Simulation summary

SrScGa8 (space group C2/m) / DFT-PBEsol / mean distance between the strontium site and the 20 closest atoms 3.526 Å
PbSrTi2O6 (space group Amm2) / MACE-MPA-0 (machine-learned potential) / formation energy -2.88 eV per atom